Formula, Symmetry, Case, Theory, Remark, Result
clean (0001) surface of hexagonal La2O3, -, "F atom (bonded to 3 La of the surface; F-surface La 2.38 to 2.65 Å) of reacted hexafluorobutadiene (split into 3 × F (on La) and C4F3 (on La and O)), coverage 0.83 × 10¹⁴ cm⁻²", r2SCAN on r2SCAN+rVV10 geometries, other products may be lower, Bader charge of F (ground state) -0.83 e
gaseous MoO2F, -, name: fluorodioxomolybdenum, binary-encounter-Bethe (BEB) theory on G0W0 levels//ωB97X-D3(BJ), not checked against measurements, total electron-impact ionization cross section at 10 eV 0.00714 Å²; total electron-impact ionization cross section at 12 eV 0.116 Å²; total electron-impact ionization cross section at 15 eV 0.628 Å²; total electron-impact ionization cross section at 20 eV 2.29 Å²; total electron-impact ionization cross section at 30 eV 4.83 Å²; total electron-impact ionization cross section at 50 eV 7.29 Å²
Hf(NMe2)4 adsorbed on β-Si3N4(10-10) with 4.5 NH2 and 4.5 NH per nm², -, "coverage 0.76 per nm², intact", r2SCAN+rVV10, not checked against measurements, adsorption energy (negative if bound) -1.19 eV
"SiO2(101) (α-cristobalite, 4.9 single silanols/nm²)", -, "band of the O-H stretch of weakly hydrogen-bonded OH bonded to Si (2 modes per cell) at the reacting site after the step In-O-H* + HfCl4 → In-O-HfCl3* + HCl (earlier: InMe3 binds at O-H and loses Me as CH4, then H2O replaces the grafted group's Me with OH, releasing CH4 (twice)), 1.6 nm² surface cell", r2SCAN+rVV10, not checked against measurements; the product may have lower forms, "infrared intensity (per cell, field normal to the surface) 100 km/mol"
amorphous indium gallium zinc oxide with an atomic ratio of In:Ga:Zn = 5:1:6, -, "O atom (bonded to 4 Zn; 2.90 Å from the defect) at an O vacancy with one H 2.1 Å away (charge -1; as H on metal; the missing O was bonded to 2 In and 2 Zn; the metals nearest to the vacant site are In at 1.4 Å, Zn at 2.2 Å, Zn at 2.6 Å, Zn at 2.7 Å and In at 2.7 Å)", r²SCAN, "not checked against measurements; a learned potential made the glass; the structure isn't a minimum in HSE06; it may ionize in a larger cell; metals trap two of the electrons, and in HSE06 such forms are almost never as stable as charge +1; without the cell's charged background, about 0.2 eV higher per unit of positive charge; with the core hole its sign may differ", initial-state O 1s binding-energy shift (relative to its element's mean in the defect-free film) 0.17 eV; initial-state O 1s binding-energy shift (relative to the same atom without the defect) 0.08 eV
non-crystalline Ga-Zn oxide of metal composition Ga:Zn = 2:1, -, "O atom (neighbours Ga at 1.85 Å (which has 4 O), Ga at 1.88 Å (5 O), Ga at 1.93 Å (4 O); 2.61 Å from the defect) at an O vacancy (charge 0; the missing O was bonded to 2 Ga and 1 Zn; nearest metals Ga at 1.4 Å, Zn at 1.7 Å, Ga at 1.8 Å, Zn at 3.3 Å and Ga at 3.5 Å)", LAK with a full core hole on r2SCAN geometries, such values missed their lab check; a learned potential made the glass, shift of the onset of the O K-edge absorption (relative to the same atom without the defect) -0.68 eV; shift of the centroid of the O K-edge absorption (relative to the same atom without the defect) -0.08 eV
H3O⁺-mediated Si–O bond hydrolysis in SiF3–OSiH3 (SiO2 cluster model) in aqueous solution, -, "explicit solvation by 6 further H2O, 1 mol dm⁻³ etchant, by an associative mechanism", ωB97M-V/C-PCM//B3LYP-D4, "this method missed its lab check; the change with temperature is unreliable; rough, as its top isn't a saddle; probably too high, as the hydronium must stay beside the bond", "log10 of the Eyring rate per bond in s⁻¹ (80 °C, 1 mol/L of etchant) 3.0; log10 of the Eyring rate per bond in s⁻¹ (160 °C, 1 mol/L of etchant) 3.1"
"GaN(0001) (0.75 ML OH + 0.25 ML H2O, occupying all Ga top sites)", -, "etch step *Ga + *OH + HF(g) + NH3(g) → *Ga-F + H2O(g) + NH3(g) (HF turning OH into H2O, with NH3 as the proton's relay), 1.05 nm² supercell", r2SCAN+rVV10, "not checked against measurements; a barrierless path may exist; a higher saddle may lie on the way; the polar slab has an unscreened field; the saddle covers only a later part of the step; the saddle covers only part of the step; the saddle may be that of another motion; the surface is metastable, as it has a lower form", reverse barrier (from an intermediate) 0.51 eV
non-crystalline In-Zn oxide of metal composition In:Zn = 1:5, -, "In atom (bonded to 4 O; 3.93 Å from the defect) at an O vacancy (charge 0; the missing O was bonded to 2 In and 2 Zn; nearest metals In at 1.2 Å, Zn at 2.0 Å, In at 2.5 Å, Zn at 2.7 Å and Zn at 3.6 Å)", r²SCAN, "such values missed their lab check, which had only other elements; a learned potential made the glass", quadrupole coupling C_Q of ¹¹⁵In -173 MHz; field-gradient asymmetry η 0.75
4H-SiC, P63mc, "Be on Si's site next to interstitial F, 4H polytype, charge -1, on the Si site with 4 C at 1.89 to 1.90 Å", r²SCAN, such values missed their lab check, "initial-state C 1s binding-energy shift from the perfect crystal (one atom 2.0 Å from the defect's centre) -1.60 eV; initial-state C 1s binding-energy shift from the perfect crystal (one atom 2.1 Å from the defect's centre) -1.46 eV; initial-state C 1s binding-energy shift from the perfect crystal (one atom 2.2 Å from the defect's centre, the lower in value of 2 sorts there) -1.32 eV; initial-state C 1s binding-energy shift from the perfect crystal (one atom 2.2 Å from the defect's centre, the higher in value of 2 sorts there) 1.39 eV; initial-state Si 2p binding-energy shift from the perfect crystal (mean over 3 atoms 2.9 Å from the defect's centre) -0.55 eV; initial-state Si 2p binding-energy shift from the perfect crystal (one atom 3.0 Å from the defect's centre) -0.29 eV"
non-crystalline In-Zn oxide of metal composition In:Zn = 2:1, -, "O atom (bonded to 2 In and 2 Zn; to 1 In and 2 Zn without the defect; 2.92 Å from the defect) at two interstitial H from a split H2 (charge 0; as one H on metal and a hydroxyl; the metals nearest to either H are Zn at 1.6 Å, Zn at 2.4 Å, In at 2.5 Å, Zn at 2.6 Å and In at 2.7 Å)", HSE06 on r2SCAN geometries, such values missed their lab check; a learned potential made the glass, quadrupole coupling C_Q of ¹⁷O 0.94 MHz
cubic Sc2O3, Ia-3, "Al on Sc's site next to F on O's site, charge 0, C1 symmetry, atom: the defect's Al, with 5 O and 1 F as neighbours", r²SCAN, -, "single-atom (Einstein) wavenumber (stiffest axis, with all other atoms held) 430 cm-1; single-atom (Einstein) wavenumber (middle axis, with all other atoms held) 389 cm-1; single-atom (Einstein) wavenumber (softest axis, with all other atoms held) 350 cm-1"
amorphous indium gallium zinc oxide with an atomic ratio of In:Ga:Zn = 1:3:6, -, "Zn atom (bonded to 3 O and 1 H; to 4 O without the defect; 1.69 Å from the defect) at an O vacancy holding one H (charge +1; as H on metal; the missing O was bonded to 1 Ga and 3 Zn; nearest metals Zn at 1.8 Å, Zn at 1.8 Å, Zn at 2.7 Å, Zn at 2.9 Å and Ga at 2.9 Å)", r²SCAN, "not checked against measurements; a learned potential made the glass; includes a lasting rearrangement of the glass; without the cell's charged background, about 0.2 eV higher per unit of positive charge; with the core hole its sign may differ", initial-state Zn 1s binding-energy shift (relative to its element's mean in the defect-free film) 0.53 eV; initial-state Zn 1s binding-energy shift (relative to the same atom without the defect) 0.25 eV
the reaction Ru(PhEt)(chd)* → Ru(chd)* + PhEt* on Ru(10-15) precovered with 11.8 H per nm², -, "1.69 nm² cell, PhEt: ethylbenzene, chd: 1,3-cyclohexadiene", harmonic transition-state theory on optB88-vdW//rev-vdW-DF2, "the same calculation in rev-vdW-DF2 missed its lab check on clean surfaces' barriers; the barrier may be too high, as the path starts above the reactants' lowest state; any barrier to entering the layer is left out; may be too fast, as any rise to the separated fragments isn't counted", "log10 of the reaction probability per collision from the gas (300 °C, if the layer doesn't block it) 0.0"
cubic GaSb, "F-43m, No. 216", "Si_Ga at the Ga core of the 90° Shockley partial dislocation, Burgers vector 1/6⟨112⟩, line along ⟨110⟩, glide plane (111), core structure: glide set, with the double-period reconstruction, one defect per 17.3 Å of line", HSE06 on r2SCAN geometries, "the same calculation in r2SCAN missed its lab check in Si; includes the potential of a charged line, which depends on the cell; an electronic state is unsure", "binding energy to the dislocation (positive if they attract, charge +1) 0.58 eV"
amorphous Ga2O3 (a-Ga2O3), -, "Ga atom (with a share of the trapped electrons; neighbours O at 1.89, 1.91 and 2.00 Å; nearest metal Ga at 2.54 Å; 1.4 Å from the defect) at an O vacancy (charge 0; the missing O was bonded to 3 Ga; nearest metals Ga at 1.4 Å, Ga at 1.7 Å, Ga at 2.3 Å, Ga at 3.0 Å and Ga at 3.6 Å)", HSE06 on r2SCAN geometries, such values missed their lab check; a learned potential made the glass, quadrupole coupling C_Q of ⁷¹Ga -24.9 MHz; field-gradient asymmetry η 0.80
rutile SnO2, P42/mnm, "Ir on Sn's site, charge +2, spin 1/2, about D2h symmetry, nucleus: O with 1 Ir at 1.87 Å and 2 Sn at 2.24 Å, 1.87 Å from the atom with the most spin, mean of 2 alike", HSE, -, net p spin on the atom (in its PAW sphere) -0.040 electrons
bare GaAs (110) substrate, -, "surface As atom (bonded to 2 Ga, and to O of the adsorbate; 0.1 Å above the adsorbate-free surface's top heavy atom) beside reacted H2O2 (split into H2O (on Ga) and O (on As and Ga)), coverage 0.74 × 10¹⁴ cm⁻²", r2SCAN ΔSCF on r2SCAN+rVV10 geometries, "its lab check passed, but had no case like this; other products may be lower", core-level As 3d5/2 binding-energy shift (relative to the substrate's own line) 0.52 eV; initial-state part of the As 3d5/2 shift (relative to the substrate's own line) 0.22 eV; final-state (screening) part of the As 3d5/2 shift (relative to the substrate's own line) 0.30 eV
monoclinic HfO2(010) between Pt(111) electrodes, -, Hf atom (bonded to 5 O at 1.98 to 2.24 Å and 2 Pt at 3.03 to 3.06 Å; 3.6 Å from the defect's centre; 3.0 Å into the monoclinic HfO2(010) from the electrode's outer plane) at C on O's site (1.3 Å outside the electrode's outer plane) in a stack, r2SCAN ΔSCF, atoms' shifts narrowly missed their lab check; one small model of the interface; atoms move off their sites; the oxide's binding energies are probably too high, "difference of the Hf 4f binding energy from that of gaseous HfF4 (the solid's counted from the Fermi level, and the gas's from the vacuum level) -9.02 eV"
"nitrogen dangling bond with two Si neighbours and one Al neighbour plus an added H atom, near the interface of Si3N4 grown on the polar faces of Al0.25Ga0.75N", -, "1.1 Å on the a-Si3N4 side of interface 1, Al0.25Ga0.75N(0001) metal face", HSE, one site in one model; the carrier is trapped on other atoms nearby; a lower structure may be missing; not checked against measurements, binding energy (positive if bound) relative to a free H atom (charge 0 before and after) 4.38 eV; binding energy (positive if bound) relative to a free H atom (Fermi level at the VBM of Al0.25Ga0.75N) 4.38 eV
"Si(111), with one OH on each top Si atom", -, "ordered monolayer of the aminosilane C22H49NSi (O-H* + R-SiMe2(NMe2) → O-SiMe2R* + HNMe2, R = octadecyl), 2.61 molecules per nm², 1 per cell", optB88-vdW on rev-vdW-DF2 geometries, not checked against measurements, "reaction energy per molecule (from the uncoated surface and the gas, negative if favourable) -2.80 eV"
non-crystalline In-Ga oxide of metal composition In:Ga = 1:2, -, "Ga atom (bonded to 4 O; 3.70 Å from the defect) at an O vacancy with one H 4.3 Å away (charge +1; as H on metal; the missing O was bonded to 1 In and 2 Ga; the metals nearest to the vacant site are Ga at 1.9 Å, In at 2.0 Å, Ga at 2.3 Å, In at 2.9 Å and Ga at 3.5 Å)", r²SCAN, such values missed their lab check; a learned potential made the glass, quadrupole coupling C_Q of ⁷¹Ga -14.3 MHz; field-gradient asymmetry η 0.83
porous organosilicate glass (SiCOH) with two methyl groups to three Si (modelled as Si27C18O45H54), -, "reaction Si-O + H2S → Si-SH + H-O of one molecule with one Si-O bond, at one 1.62 Å bond picked as typical, with the attacked Si bonded to 3 O and 1 C, and the leaving O to 2 Si at an angle of 141° to the bond", r2SCAN on r2SCAN+rVV10 geometries, the same calculation in r2SCAN+rVV10 missed its lab check on reaction energies; the glass is a bond-switching model, "reaction energy (from the free gas and the empty glass, negative if favourable) 0.95 eV"
"SiF2CH3(ads) → CH3(ads) + SiF2(ads) on HfSi(210) (Si termination, cell axes b < c < a)", -, -, RPBE//rev-vdW-DF2, -, activation barrier from the adsorbed reactant 1.05 eV